DFT-HSE06 predicts that an O atom (bonded to 2 Si at 1.64 to 1.66 Å with an angle of 144°; 3.7 Å from the defect's centre; 0.4 Å into the Si from the interface) at a Si dangling bond (backed by three Si, a model of the Pb1 centre) with added S (charge +1; at the interface) in a stack of SiO2 on Si(001) (remark: one small model of the interface) has an intrinsic-atomic-orbital (IAO) charge of O (ground state) of -0.89 e.
DFT-HSE06 gives an O atom (bonded to 3 Al at 1.75 to 1.88 Å; 4.2 Å from the defect's centre; 5.3 Å into the amorphous Al2O3 from the other interface) at interstitial H (charge +1; 5.1 Å into the amorphous Al2O3 from the interface) in a stack of amorphous Al₂O₃ film on amorphous SiO₂ (remark: one small model of the interface; includes a wider rearrangement of the stack) an intrinsic-atomic-orbital (IAO) charge of O (ground state) of -0.87 e.
DFT-HSE06 predicts that an O atom (bonded to 2 Ge at 1.73 to 1.88 Å with an angle of 138°; 0.0 Å from the defect's centre; 4.4 Å into the amorphous GeO2 from the interface) at an O dangling bond (backed by one Ge) (charge -1; 4.4 Å into the amorphous GeO2 from the interface) in a stack of GeO₂/Ge(001) (model 2) (remark: one small model of the interface) has an intrinsic-atomic-orbital (IAO) charge of O (ground state) of -0.86 e.
DFT-HSE06 predicts that an O atom (bonded to 1 Zn at 2.08 Å, 1 Hf at 2.15 Å and 1 In at 2.20 Å; 4.5 Å from the defect's centre; 1.9 Å into the amorphous InGa3Zn2O8 from the interface) at an O vacancy (charge +2; 2.0 Å into the amorphous HfO2 from the interface) in a stack of amorphous HfO₂ film on amorphous InGa₃Zn₂O₈ (remark: one small model of the interface) has an intrinsic-atomic-orbital (IAO) charge of O (ground state) of -0.92 e.
DFT-HSE06 gives an O atom (bonded to 1 Si at 1.60 Å and 1 Hf at 2.00 Å with an angle of 101°; 2.3 Å from the defect's centre; 1.4 Å into the amorphous SiO2 from the interface) at interstitial H (charge -1; 2.5 Å into the amorphous SiO2 from the interface) in a stack of amorphous Hf₀.₅Zr₀.₅O₂ film on amorphous SiO₂ (remark: one small model of the interface) an intrinsic-atomic-orbital (IAO) charge of O (ground state) of -0.86 e.
DFT-HSE06 predicts that an O atom (bonded to 1 N at 1.33 Å and 2 Zn at 2.01 to 2.07 Å; bonded to the added N; 1.9 Å into the amorphous InGaZn4O7 from the interface) at an O vacancy with added N (charge +4; spin moment 1 μB; 1.7 Å into the amorphous InGaZn4O7 from the interface) in a stack of amorphous Al₂O₃ film on amorphous InGaZn₄O₇ (remark: one small model of the interface; includes a wider rearrangement of the stack; atoms move off their sites) has an intrinsic-atomic-orbital (IAO) charge of O (ground state) of -0.68 e.
DFT-HSE06 gives an O atom (bonded to 1 Ga at 1.92 Å, 2 Zn at 2.09 to 2.12 Å and 1 In at 2.17 Å; 2.8 Å from the defect's centre; 4.4 Å into the amorphous InGaZnO4 from the interface) at an O vacancy (charge 0; 2.2 Å into the amorphous InGaZnO4 from the interface) in a stack of amorphous SiO₂ film on amorphous InGaZnO₄ (remark: one small model of the interface) an intrinsic-atomic-orbital (IAO) charge of O (ground state) of -1.02 e.
HSE06 on HSE06+D3(BJ) geometries gives an O atom (bonded to 2 Hf at 1.96 to 1.98 Å with an angle of 136°; 3.1 Å from the defect's centre; 2.1 Å into the amorphous HfO2 from the interface) at an O dangling bond (backed by three Hf) (charge -1; 2.0 Å into the amorphous HfO2 from the interface) in a stack of a-HfO₂-coated MoS₂ monolayer (remark: one small model of the interface) an intrinsic-atomic-orbital (IAO) charge of O (ground state) of -0.74 e.
DFT-HSE06 gives an O atom (bonded to 2 Si at 1.60 to 1.63 Å with an angle of 136°; 4.9 Å from the defect's centre; 1.7 Å into the amorphous SiO2 from the SiO2/HfO2 interface nearest the channel's upper face) at an O vacancy (charge 0; 0.1 Å into the amorphous HfO2 from the SiO2/HfO2 interface nearest the channel's upper face) in a stack of HfO₂/SiO₂ on a (001)-oriented silicon substrate (remark: one small model of the interface; includes a wider rearrangement of the stack; atoms move off their sites) an intrinsic-atomic-orbital (IAO) charge of O (ground state) of -0.92 e.
DFT-HSE06 gives an O atom (bonded to 2 Si at 1.61 to 1.63 Å with an angle of 136°; 3.3 Å from the defect's centre; 1.4 Å into the amorphous SiO2 from the interface) at a Ge dangling bond (backed by two Si and one Ge) (charge 0; spin moment 1 μB; 0.9 Å into the Si0.5Ge0.5 from the interface) in a stack of SiO2 on relaxed Si0.5Ge0.5(001) (remark: one small model of the interface; the alloy is an ordered stand-in) an intrinsic-atomic-orbital (IAO) charge of O (ground state) of -0.91 e.